Simulation summary

Boltzmann equation in PET-MAD (on a structure that the potential relaxed and DFT didn't) run on tetragonal La2ThO4Se [P4/mmm], temperature: 300 finished: mean phonon thermal conductivity κph at room temperature from the Peierls-Boltzmann equation with a learned interatomic potential = 6.20 W/(m K), κph at room temperature along the most thermally conductive direction, from the BTE using a machine learning potential (MLP) = 8.40 W/(m K), lattice contribution to the thermal conductivity at room temperature, minimized over direction (Boltzmann equation, ML interatomic potential) = 1.90 W/(m K), κL anisotropy (max/min) at room temperature from the phonon BTE with an ML potential = 4.43, MLIP-BTE average κ_lat at room temperature with no isotope scattering = 6.30 W/(m K), mode-averaged relative phonon linewidth ⟨Γ/ω⟩ (MLFF + BTE, 300 K) = 2.0 %
r2SCAN+rVV10 run on tetragonal Nd2SbTe [P4/mmm] finished: formation energy from the elements = -1.61 eV atom⁻¹
PBEsol, at 300 K with vibrations run on orthorhombic titanium aluminum silicide TiAlSi [Cmcm] finished: PBEsol volume at room temperature including vibrational effects = 14.89 Å3/atom
r2SCAN run on Mg2InN [P63/mmc] finished: formation energy from the elements = -0.56 eV atom⁻¹
DD-RSH-CAM with spin-orbit coupling run on rhombohedral barium strontium titanium oxide BaSrTi2O6 [R3m] finished: computed bandgap = 4.68 eV; vs experiment: Ba0.5Sr0.5TiO3 (alloy, Pm-3m): optical gap = 3.05 eV (film, spin-coated at 5500 rpm on Si(100), annealed 850 C, reflectance Tauc plot)
r2SCAN run on NaBaCoH6 [F-43m] finished: average volume per atom = 12.1 Å3/atom
r2SCAN+rVV10 run on monoclinic potassium sodium beryllium fluoride KNaBe2F6 [C2/c] (remark: without LO-TO splitting) finished: highest phonon wavenumber at q = 0 (without LO–TO splitting) = 979 cm-1
Boltzmann equation in r2SCAN+rVV10 run on CsBaBi [Pnma], temperature: 300 finished: average lattice thermal conductivity at room temperature (r2SCAN+rVV10) = 0.70 W/(m K)
r2SCAN+rVV10 run on monoclinic GaAl2AsSe3 [Cm] finished: ρ_calc = 4.28 g cm⁻³, formation energy with respect to competing phases = 47 meV per atom, atomization energy per atom = 3.89 eV atom⁻¹
PBEsol run on LiYRh4 [F-43m] finished: computed bandgap = 0.00 eV
r2SCAN+D4 run on tetragonal copper titanium sulfide Cu4TiS4 [I-42m] finished: net spin moment = 0.00 μ_B/atom
r2SCAN run on orthorhombic rubidium titanium oxide Rb2TiO3 [Cmcm] finished: ρ_calc = 3.52 g cm⁻³, formation energy with respect to competing phases = 25 meV per atom, atomization energy per atom = 5.05 eV atom⁻¹
r2SCAN+rVV10 run on Cs2K8U5O20 [C2/m] finished: computed bandgap = 2.17 eV
r2SCAN, averaged at 300 K run on trigonal scandium indium oxide Sc2In4O9 [P-3c1] finished: avg. mh* = 2.07 m0
anisotropic Eliashberg theory in r2SCAN run on YSn4As5 [I4/m] finished: r2SCAN superconducting critical temperature from the anisotropic Eliashberg equations = 2.0 K
HSE06 run on triclinic CsCO2N4 [P-1] finished: computed bandgap = 2.68 eV